{"compound": "W3Te4 (tungsten telluride)", "space_group": "R-3", "system": "(10-11) face, 14.1 Å slab", "method": "HSE12+SOC", "remark": "doubtful: it includes the strain energy of another functional's geometry", "surface formation energy [J/m²]": 0.3}
{"compound": "TiNb2WC2 (titanium niobium tungsten carbide)", "space_group": "Pm", "system": "carbon-site silicon (Si(C)) (next to 5 Nb and 1 Ti), sublattice concentration 1/8", "method": "hybrid DFT (HSE06)", "near-Fermi-level density of states (DOS, window half-width ≈ 0.4 eV) [states/eV per atom]": 0.344}